r2SCAN meta-GGA run on Pt9RhSc2 [P4/mmm] finished: Sc 3d electron count per atom (filled states) = 1.8, EF-referenced center of mass of the occupied Sc 3d partial DOS = -3.29 eV, Rh 4d electron count per atom (filled states) = 8.2, EF-referenced center of mass of the occupied Rh 4d partial DOS = -2.66 eV, Pt 5d electron count per atom (filled states) = 8.9, EF-referenced center of mass of the occupied Pt 5d partial DOS = -3.49 eV
r2SCAN meta-GGA run on Ga6ZnCu [C2/m] finished: calculated density = 6.73 g cm⁻³
r2SCAN meta-GGA run on InAgZr4 [Cmmm] finished: imaginary part of the interband dielectric function at 3 eV = 13, imaginary part of the interband dielectric function at 5 eV = 8.3
r2SCAN meta-GGA run on Al4Cu3Rh [P4/mmm] finished: DOS at the Fermi level = 0.33 per eV per atom
r2SCAN meta-GGA run on Ru2CaSi2 [I4/mmm] finished: modulus of rigidity = 74.0 GPa, Young's modulus (Y) = 186 GPa, Poisson ratio (ν) = 0.25, calculated density = 5.88 g cm⁻³, incompressibility K = 122 GPa, universal anisotropy index (5G_V/GR + KV/KR − 6) = 0.37
r2SCAN meta-GGA run on Ga2IrRhTi2Li2 [P-4m2] finished: principal EFG component Vzz at the Ga site = 0.75 ×10²¹ V/m², Ga quadrupolar asymmetry parameter ηQ = 0.92, magnitude of the Ga quadrupole coupling constant = 3.09 MHz, highest-frequency Ga NQR line = 1.74 MHz
r2SCAN meta-GGA run on Au3Ag2Pt2 [C2/m] finished: mean atomic volume = 16.7 Å3/atom
r2SCAN meta-GGA run on Pd5SrSi3 [Cmcm] finished: Sr 4d partial density of states at the Fermi level per eV per Sr atom = 0.35, Pd 4d partial density of states at the Fermi level per eV per Pd atom = 0.22, Si 3p partial density of states at the Fermi level per eV per Si atom = 0.45
r2SCAN+rVV10 run on CrPSe4 [P-1] finished: average Bader volume of Cr = 11.4 Å³, average Bader volume of P = 14.8 Å³, average Bader volume of Se = 31.0 Å³
r2SCAN meta-GGA run on KAu(SO4)2 [C2/c] finished: formation energy from the elements = -1.33 eV per atom
r2SCAN+U+rVV10 run on VScO2Br2 [Pmm2] finished: principal EFG component Vzz at the Sc site = -3.73 ×10²¹ V/m², Sc quadrupolar asymmetry parameter ηQ = 0.39, magnitude of the Sc quadrupole coupling constant = 19.9 MHz, highest-frequency Sc NQR line = 4.19 MHz, principal EFG component Vzz at the V site = -6.30 ×10²¹ V/m², V quadrupolar asymmetry parameter ηQ = 0.56
r2SCAN meta-GGA run on Y2C3N6 [R-3c] finished: magnitude of the N quadrupole coupling constant = 0.752 MHz, highest-frequency N NQR line = 0.651 MHz